| crystal | space group | system | method | remark | result |
|---|---|---|---|---|---|
| diamond cubic Si | Fd-3m | Ga on Si's site next to interstitial Fe, in its lowest form at each charge | HSE06 | - | relaxation volume (charge +1, Fermi level at the valence band top) 10.1 Å³; relaxation volume (charge +1, Fermi level at the conduction band bottom) 7.3 Å³; slope of the formation energy with tensile biaxial strain in the (001) plane (charge +1, Fermi level at the valence band top, minimum over orientations) -79 meV/%; slope of the formation energy with tensile biaxial strain in the (001) plane (charge +1, Fermi level at the valence band top, maximum over orientations) -76 meV/%; slope of the formation energy with tensile strain under uniaxial stress along [110] (charge +1, Fermi level at the valence band top, minimum over orientations) -45 meV/%; slope of the formation energy with tensile strain under uniaxial stress along [110] (charge +1, Fermi level at the valence band top, maximum over orientations) -25 meV/% |
| the reaction Ru(MeCp)2* → Ru(cyclo[C(CH2)CHCHCHCH])(MeCp)* + H* on Ru(0001) precovered with 7.5 NH per nm² | - | 1.59 nm² cell | harmonic transition-state theory on rev-vdW-DF2 | this method missed its lab check on clean surfaces' barriers; the layer has a lower arrangement that the search missed; may be too fast, as any rise to the separated fragments isn't counted | log10 of the forward rate constant in s⁻¹ (200 °C) 4.3; log10 of the forward rate constant in s⁻¹ (300 °C) 5.8; log10 of the forward rate constant in s⁻¹ (400 °C) 6.8 |
| amorphous Ga-Zn-O with Ga:Zn = 2:1 | - | Ga atom (bonded to 4 O at 1.81 to 1.89 Å), defect-free, quenched sample 5 | HSE06 on r2SCAN geometries | such values missed their lab check; a learned potential made the glass | quadrupole coupling C_Q of ⁷¹Ga 17.1 MHz |
| GaN(10-10), with one F on each top Ga and one H on each top N | - | Hf atom (in C8H25HfN4; bonded to 4 N, and to 2 F of the surface) of reacted Hf(NMe2)4 (turned into C8H25HfN4 (with H from the slab, on F)), coverage 1.01 per nm² | PBEsol ΔSCF on r2SCAN+rVV10 geometries | not checked against measurements; other products may be lower; less sure for a transition metal in a compound | core-level Hf 4f7/2 binding-energy shift (relative to Hf bonded to 4 N in gaseous Hf(NMe2)4) 1.54 eV |
| gas-phase dissociative ionization e⁻ + Mg(NH2)(NHtBu) → Mg(NH2)⁺ + NHtBu + 2 e⁻ | - | - | CCSD(T)//ωB97X-D3(BJ) | not checked against measurements | thermochemical threshold energy at 0 K 10.50 eV |
| a-InGaZnO (In:Ga:Zn = 1:4:1) | - | O atom (bonded to 1 Ga and 3 Zn at 1.85 to 2.05 Å), defect-free, quenched sample 4 | HSE06 on r2SCAN geometries | such values missed their lab check; a learned potential made the glass; the sign means little, as η is near 1 | quadrupole coupling C_Q of ¹⁷O -2.79 MHz |
| bare Cu2O(111) surface | - | surface Cu atom (bonded to O; 3.2 Å below the adsorbate-free surface's top heavy atom; one of 6 alike) beside reacted AlMe3 (split into CH3Al (on O), CH3 (on O) and CH3CuO (with CuO from the slab, with no bond to the surface)), coverage 0.81 per nm² | PBEsol ΔSCF on r2SCAN+rVV10 geometries | its lab check passed, but had no case like this; another termination may be more stable; the surface is metastable, as it has a lower form; includes a rearrangement of the slab; its calibration, in a metal, may not carry over; other products may be lower; less sure for a transition metal in a compound | core-level Cu 2p3/2 binding energy (from the vacuum level of the adsorbate-free surface, calibrated to one measured line) 937.31 eV |
| interstitial O at the (11-22) twin boundary in TaN with the WC structure | - | one solute atom per 0.84 nm² | RPBE | not checked against measurements | Rice-Wang change in the work of separation per solute atom (negative if embrittling) (solute at its most stable site on either fracture surface) -1.66 eV |
| a-InGaZnO (In:Ga:Zn = 2:1:2) | - | O atom (bonded to 2 In and 1 Zn at 1.88 to 2.10 Å), defect-free, quenched sample 7 | r²SCAN | such values missed their lab check; a learned potential made the glass | quadrupole coupling C_Q of ¹⁷O -4.00 MHz; field-gradient asymmetry η 0.67 |
| Pd_Ni substitutional defect 4.4 Å beneath the Ni-terminated (100) surface of δ-Ni2Si | - | axes b < a < c | rev-vdW-DF2 | this method missed its lab check on pure metals; the clean slab may be magnetic | substitution energy (Pd taken from solid Pd, Ni returned to ferromagnetic solid Ni) 0.05 eV |
| m-hafnium oxide | - | C_O–Si_Hf center, on the O site with 4 Hf neighbours at a mean 2.20 Å, net spin 0 μB at charge 0 and 1 μB at charge -1 | HSE06 | it has rearranged away from the named sites; one charge is never the lowest (negative U); a lower electronic state was found; such energies were too low in their lab check | vertical photoionization energy (electron release from charge -1) 4.44 eV |
| monoclinic gallium oxide | - | Ca_Ga–V_O center, on the O site with 3 Ga neighbours at a mean 1.91 Å and the Ga site with 6 O neighbours at a mean 2.00 Å, net spin 1 μB at charge 0 and 0 μB at charge -1, in a metastable form at charge -1 | HSE06 + one-dimensional multiphonon theory | one charge is never the lowest (negative U); near or past the s-wave limit, so it only shows fast capture; such values missed their lab check badly, and real capture can be far faster | direct multiphonon capture cross-section at 300 K (electron capture at charge 0) 2.4e-13 cm²; direct multiphonon capture cross-section at 150 K (electron capture at charge 0) 3.8e-13 cm²; direct multiphonon capture cross-section at 450 K (electron capture at charge 0) 1.8e-13 cm²; direct multiphonon capture coefficient at 300 K (electron capture at charge 0) 5.4e-06 cm³/s; activation energy of the capture cross-section near 300 K (electron capture at charge 0) -0.02 eV |
| bare (111) surface of cubic bixbyite In2O3 | - | Cl atom (in ClF; bonded to F, and to O of the surface) of reacted ClF3 (split into ClF2 (on In and O) and F (on In)), coverage 0.56 per nm² | r2SCAN+rVV10 | other products may be lower | bond length Cl-F 1.69 Å; bond length Cl-O (to the surface) 1.54 Å; height above the adsorbate-free surface's top heavy atom 1.8 Å |
| a Ge vacancy near the interface of GeO2 on Ge(001) | - | 8.4 Å into the Ge from interface 2, at a site bonded to 4 Ge | r²SCAN | one site in one model; one charge is only metastable; not converged with the cell's size; the same calculation in HSE06 missed its lab check | transition level above valence band of Ge (+1/0) -0.46 eV; transition level above valence band of Ge (0/-1) -0.14 eV; transition level above valence band of Ge (-2/-3) 0.48 eV; transition level above valence band of Ge (-3/-4) 0.72 eV |
| short-circuited metal-ferroelectric-metal capacitor with (001)-oriented Pca21 Hf0.5Zr0.5O2 and HfN(110) electrodes | - | 8 cation planes thick, ordered alloy, rock-salt HfN strained to fit the film, abrupt single-domain model, polarization counted from cubic fluorite | r2SCAN+rVV10 | this method missed its lab check; the electrode is strained by up to 5.1%; electrons in the film probably pin an interface's barrier; includes any change in the interface's bonding | change in the electron barrier on polarization switching (pointing away from the electrode minus toward it) 0.57 eV |
| trinickel aluminide | Pm-3m, No. 221 | bound I–vacancy pair, with the vacancy on the Ni site,, I next to 11 Ni and 1 Al, one Al atom moved from its own site to a site of Ni, including the vacancy's formation, I taken from HI with release of H2, removed Ni referred to the pure element | r2SCAN+rVV10 on rescaled r2SCAN geometries | not checked against measurements; run without spin, though r2SCAN would give the crystal moments | solution energy (without zero-point energy) 2.88 eV; solution energy (with zero-point energy from r2SCAN) 2.90 eV |